DFT results

amorphous carbon hydrogenated to 36 at.% H (model composition C96H54), one Xe atom, at one cell's bottleneck, in a ring of 17 C atoms, centred 1.47 Å from the nearest atom of the undisturbed glass, closest contact Xe to H 2.27 Å / r²SCAN+rVV10 (remark: not checked against measurements; the glass is a bond-switching model) / barrier to permeation (highest point of the easiest path through the glass, relative to the free gas): 4.52 eV / barrier to diffusion (highest point of the easiest path through the glass, relative to the lowest site): 4.01 eV / zero-point correction to the barrier to permeation: 0.02 eV
amorphous SiCN:H dielectric whose H atomic fraction is 39% (represented by Si36N22C28H54), one HCl molecule, at one cell's bottleneck, centred 1.8 Å from the nearest atom of the undisturbed glass, closest contact H to H 1.83 Å / PBE0-D3(BJ) on r²SCAN+rVV10 geometries (remark: not checked against measurements; the glass is a bond-switching model; for the intact gas, which may also react with the glass; what the saddle joins is unconfirmed; the top is approximate, as no saddle converged) / barrier to permeation (highest point of the easiest path through the glass, relative to the free gas): 0.06 eV / barrier to diffusion (highest point of the easiest path through the glass, relative to the lowest site): 0.53 eV
non-crystalline GeS2, one He atom, at one cell's bottleneck, centred 2.49 Å from the nearest atom of the undisturbed glass, closest contact He to S 2.69 Å / r²SCAN on r²SCAN+rVV10 geometries (remark: not checked against measurements; a learned potential made the glass) / barrier to permeation (highest point of the easiest path through the glass, relative to the free gas): 0.30 eV / barrier to diffusion (highest point of the easiest path through the glass, relative to the lowest site): 0.29 eV
a-Si:H with 10 at.% H (H12Si108 model), one HF molecule, at one cell's bottleneck, in a ring of 16 Si atoms, centred 1.39 Å from the nearest atom of the undisturbed glass, closest contact H to H 1.22 Å / PBE0-D3(BJ) on r²SCAN+rVV10 geometries (remark: not checked against measurements; a learned potential made the glass; for the intact gas, which may also react with the glass) / barrier to permeation (highest point of the easiest path through the glass, relative to the free gas): 0.75 eV / barrier to diffusion (highest point of the easiest path through the glass, relative to the lowest site): 0.97 eV
Si28B6P4O75 model of BPSG with three B and two P for every 14 Si, one NO molecule, at one cell's bottleneck, in a ring of 4 Si, 1 B, 2 P and 7 O atoms, centred 1.88 Å from the nearest atom of the undisturbed glass, closest contact N to O 2.33 Å / r²SCAN on r²SCAN+rVV10 geometries (remark: not checked against measurements; the glass is a bond-switching model; the search can miss sites where the gas takes an electron or reacts) / barrier to permeation (highest point of the easiest path through the glass, relative to the free gas): 1.21 eV / barrier to diffusion (highest point of the easiest path through the glass, relative to the lowest site): 1.36 eV
methyl-terminated OSG (SiCOH) with Me/Si ≈ 0.33 (Si30C10O55H30 cell), one NO molecule, at one cell's bottleneck, centred 1.66 Å from the nearest atom of the undisturbed glass, closest contact N to H 2.18 Å / r²SCAN+rVV10 (remark: not checked against measurements; the glass is a bond-switching model; the search can miss sites where the gas takes an electron or reacts; the barrier is only a lower bound for its path; the top is approximate, as no saddle converged) / barrier to permeation (highest point of the easiest path through the glass, relative to the free gas): 0.25 eV / barrier to diffusion (highest point of the easiest path through the glass, relative to the lowest site): 0.56 eV / zero-point correction to the barrier to permeation: 0.04 eV
non-crystalline HfSiO4, one He atom, at one cell's bottleneck, in a ring of 4 Hf, 2 Si and 6 O atoms, centred 2 Å from the nearest atom of the undisturbed glass, closest contact He to O 2.29 Å / rev-vdW-DF2 on r²SCAN+rVV10 geometries (remark: not checked against measurements; a learned potential made the glass) / barrier to permeation (highest point of the easiest path through the glass, relative to the free gas): 0.34 eV / barrier to diffusion (highest point of the easiest path through the glass, relative to the lowest site): 0.40 eV
non-crystalline Al3O3N, one H2 molecule, at one cell's bottleneck, in a ring of 4 Al, 1 N and 3 O atoms, centred 0.94 Å from the nearest atom of the undisturbed glass, closest contact H to O 1.60 Å / PBE0-D3(BJ) on r²SCAN+rVV10 geometries (remark: not checked against measurements; a learned potential made the glass; bonds of the glass change; for the intact gas, which may also react with the glass) / barrier to permeation (highest point of the easiest path through the glass, relative to the free gas): 2.25 eV / barrier to diffusion (highest point of the easiest path through the glass, relative to the lowest site): 1.99 eV
non-crystalline Si4O5N2, one HF molecule, at one cell's bottleneck, in a ring of 8 Si, 1 N and 7 O atoms, centred 2.34 Å from the nearest atom of the undisturbed glass, closest contact H to O 1.80 Å / rev-vdW-DF2 on r²SCAN+rVV10 geometries (remark: not checked against measurements; a learned potential made the glass; for the intact gas, which may also react with the glass; one of the path's saddles is unconfirmed, so the barrier may be too low; the top is approximate, as no saddle converged) / barrier to permeation (highest point of the easiest path through the glass, relative to the free gas): 0.12 eV / barrier to diffusion (highest point of the easiest path through the glass, relative to the lowest site): 0.58 eV
organosilicate glass (SiCOH) with CH3/Si = 1 (Si22C22O33H66 model), one He atom, at one cell's bottleneck, centred 1.33 Å from the nearest atom of the undisturbed glass, closest contact He to H 2.20 Å / PBE0-D3(BJ) on r²SCAN+rVV10 geometries (remark: not checked against measurements; the glass is a bond-switching model) / barrier to permeation (highest point of the easiest path through the glass, relative to the free gas): 0.19 eV / barrier to diffusion (highest point of the easiest path through the glass, relative to the lowest site): 0.23 eV
amorphous MgSiO3, one H2 molecule, at one cell's bottleneck, in a ring of 2 Mg, 2 Si and 4 O atoms, centred 1.8 Å from the nearest atom of the undisturbed glass, closest contact H to Mg 1.86 Å / r²SCAN+rVV10 (remark: not checked against measurements; a learned potential made the glass; a lower path may be missing) / barrier to permeation (highest point of the easiest path through the glass, relative to the free gas): 1.46 eV / barrier to diffusion (highest point of the easiest path through the glass, relative to the lowest site): 1.60 eV / zero-point correction to the barrier to permeation: 0.21 eV
non-crystalline Nb2O5, one H2 molecule, at one cell's bottleneck, in a ring of 6 Nb and 6 O atoms, centred 2.03 Å from the nearest atom of the undisturbed glass, closest contact H to O 2.04 Å / r²SCAN+rVV10 (remark: not checked against measurements; a learned potential made the glass) / barrier to permeation (highest point of the easiest path through the glass, relative to the free gas): 0.80 eV / barrier to diffusion (highest point of the easiest path through the glass, relative to the lowest site): 0.87 eV / zero-point correction to the barrier to permeation: 0.16 eV
non-crystalline SiO2, one HF molecule, at one cell's bottleneck, in a ring of 8 Si and 8 O atoms, centred 2.17 Å from the nearest atom of the undisturbed glass, closest contact H to O 1.58 Å / r²SCAN+rVV10 (remark: not checked against measurements; a learned potential made the glass) / barrier to permeation (highest point of the easiest path through the glass, relative to the free gas): -0.05 eV / barrier to diffusion (highest point of the easiest path through the glass, relative to the lowest site): 0.47 eV / zero-point correction to the barrier to permeation: 0.08 eV
OSG network (SiCOH) of composition Si32C16O48H32 whose bridging units are 25% CH2, one Ar atom, at one cell's bottleneck, in a ring of 8 Si, 2 C and 6 O atoms, centred 1.72 Å from the nearest atom of the undisturbed glass, closest contact Ar to H 2.66 Å / rev-vdW-DF2 on r²SCAN+rVV10 geometries (remark: not checked against measurements; the glass is a bond-switching model) / barrier to permeation (highest point of the easiest path through the glass, relative to the free gas): 0.81 eV / barrier to diffusion (highest point of the easiest path through the glass, relative to the lowest site): 1.02 eV
non-crystalline AlN, one Ne atom, at one cell's bottleneck, in a ring of 4 Al and 4 N atoms, centred 1.85 Å from the nearest atom of the undisturbed glass, closest contact Ne to Al 1.99 Å / r²SCAN+rVV10 (remark: not checked against measurements; a learned potential made the glass; bonds of the glass change) / barrier to permeation (highest point of the easiest path through the glass, relative to the free gas): 4.02 eV / zero-point correction to the barrier to permeation: 0.06 eV
non-crystalline Si2N2O, one He atom, at one cell's bottleneck, in a ring of 5 Si, 3 N and 2 O atoms, centred 1.58 Å from the nearest atom of the undisturbed glass, closest contact He to O 1.99 Å / PBE0-D3(BJ) on r²SCAN+rVV10 geometries (remark: not checked against measurements; a learned potential made the glass) / barrier to permeation (highest point of the easiest path through the glass, relative to the free gas): 1.52 eV / barrier to diffusion (highest point of the easiest path through the glass, relative to the lowest site): 1.52 eV